DFT results

Formula  System  Functional  Remark  Computed eigenvalue gap between occupied and empty bands of the doped system on the k-mesh used [eV]
GaAlAs₂:O (P-4m2, 6.25% of As sites, [O] = 1.4×10²¹ cm⁻³)  ordered alloy, periodic array of neutral dopants, at the undoped r2SCAN lattice, site symmetry mm2, no spin-orbit coupling  LAK on r²SCAN geometries  not checked against measurements; another form is close in energy, and other methods may prefer it  0.271